LaRhSi$_{2}$ (Cmcm) by GGA-PBEsol → logarithmically averaged phonon energy ħω_log 15.9 meV, London magnetic penetration depth of the defect-free crystal 56 nm, intrinsic coherence length ξ$_{0}$ 143 nm, spread of SC gap Δ(k) over the FS 25 %, twice the first moment of the Eliashberg function α²F(ω) 300 meV²